Computed values

PBEsol gives a sheet of Bi4Te3Se3 (+2.25% biaxial strain in its plane) an ionization energy of 5.79 eV. rSCAN gives a sheet of dibismuth triselenide an ionization energy of 6.24 eV. PBE0@PBE gives a sheet of SnBiSbTe4 (-1.5% biaxial strain in its plane) an ionization energy of 5.24 eV. PBEsol predicts that a sheet of tungsten(IV) oxide has an ionization energy of 6.39 eV. MS2 predicts that a sheet of WSSe (remark: doubtful) has an ionization energy of 5.91 eV. HSE06 predicts that a sheet of Al2SeS (in-plane ε_xx = ε_yy = -1.5%) (remark: doubtful) has an ionization energy of 6.64 eV. LDA gives a sheet of GaIn5Se6 (in-plane ε_xx = ε_yy = +1.2%) (remark: doubtful) an ionization energy of 6.04 eV. PBE predicts that a sheet of TiSn2Se6 (+1.5% uniaxial strain along a shortest lattice vector) has an ionization energy of 5.71 eV. PBE gives a sheet of Ti2S3Se (ε = +2% along the shortest lattice translation, zero transverse strain) an ionization energy of 6.54 eV. PBE predicts that a sheet of HfW2S3Se3 (remark: doubtful) has an ionization energy of 5.67 eV. rSCAN predicts that a sheet of BiSbSeTe2 (remark: doubtful) has an ionization energy of 5.41 eV. HSE06@PBE predicts that a sheet of SnAsSe has an ionization energy of 6.25 eV. r2SCAN+D3(BJ) gives a sheet of thallium gallium selenide (remark: doubtful) an ionization energy of 5.37 eV. PBEsol gives a sheet of MoW2S6 an ionization energy of 5.81 eV. PBEsol predicts that a sheet of InBiSb4Te9 (in-plane ε_xx = ε_yy = -1.6%) (remark: doubtful: the k-points may have missed a band edge, or a crossing of bands) has an ionization energy of 4.93 eV. r2SCAN predicts that a sheet of PtSnS3Se (remark: doubtful) has an ionization energy of 6.52 eV. PBEsol+D3(BJ) predicts that a sheet of Al2NCl has an ionization energy of 5.36 eV. PBEsol predicts that a sheet of AsSbSe2Te has an ionization energy of 5.25 eV. PBE gives a sheet of BiSbTe3 an ionization energy of 5.20 eV. PBE predicts that a sheet of SbAsN2 (in-plane ε_xx = ε_yy = +0.75%) has an ionization energy of 4.87 eV. PBE gives a sheet of VAsBr (remark: doubtful: the smearing may have much effect on the result) an ionization energy of 3.97 eV. MS2 gives a sheet of Bi5SbSeTe8 (in-plane ε_xx = ε_yy = +1%) an ionization energy of 5.36 eV. rSCAN gives a sheet of SnSb2S2Te2 (in-plane ε_xx = ε_yy = +4%) (remark: doubtful) an ionization energy of 5.53 eV. PBE gives a sheet of BiSbCl6 an ionization energy of 7.13 eV.